{"formula": "scandium diboride", "case": "(11-20) film, about 8 Å thick", "xc": "r2SCAN", "remark": "doubtful", "density of states within about 0.2 eV of the Fermi level [states/eV per atom]": 0.334}
{"formula": "w-boron nitride", "case": "(11-20) slab, 12.8 Å film", "xc": "PBEsol", "ionization energy [eV]": 6.75}
{"formula": "Pt3Ga7", "sg": "Im-3m, no. 229", "case": "neutral Ga vacancy (7-fold site), 40-atom cell", "xc": "PBEsol", "mean outward shift of the defect site's first shell of neighbours [Å]": -0.016, "largest shift of a host atom [Å]": 0.282}
{"formula": "1T'-molybdenum(IV) telluride", "case": "Te-site Sb (site 3 of 4), 1 in 16", "xc": "PBE+rVV10L", "density of states within about 0.4 eV of the Fermi level [states/eV per atom]": 0.364}
{"formula": "TaNbMo2As8", "sg": "Cm", "xc": "PET-OMAD-S (machine-learned potential)", "volume [Å³ per atom]": 17.1}
{"formula": "MgCdZn2O4", "sg": "Pm, no. 6", "xc": "SevenNet-l3i5 (machine-learned potential)", "volume [Å³ per atom]": 13.4}
{"formula": "MoPt2-type VNi2", "case": "(010) slab, 8.8 Å film", "xc": "PET-OMat-S (machine-learned potential)", "surface energy [J/m²]": 2.81}
{"formula": "BiSbTe3", "sg": "P2/m, no. 10", "case": "sheet, 2 layers", "xc": "HSE06", "ionization energy [eV]": 4.96}
{"formula": "aluminium", "sg": "R-3m, no. 166", "case": "(10-11) slab, 17.5 Å film", "lab value": "Al (Fm-3m): mean surface energy = 1.08 J/m² (at the melting point)", "xc": "PET-OMat-S (machine-learned potential)", "surface energy [J/m²]": 0.70}
{"formula": "Ge2As2Te5", "sg": "P-3m1, no. 164", "xc": "LDA", "theoretical gap between filled and empty levels [eV]": 0.157, "theoretical widest gap near the Fermi level [eV]": 0.299}
{"formula": "SnSi3C2Ge2", "sg": "Pmm2, no. 25", "case": "Ge-site As (2-fold site), under +3% of biaxial strain in the (001) plane (on the ordered crystal's own axes), 1 in 8", "xc": "PBEsol", "density of states within about 0.4 eV of the Fermi level [states/eV per atom]": 0.234}
{"formula": "LaPd2Zn", "sg": "P63/mmc", "case": "(10-10) surface, 7.6 Å film", "xc": "r2SCAN", "density of states within about 0.2 eV of the Fermi level [states/eV per atom]": 0.525}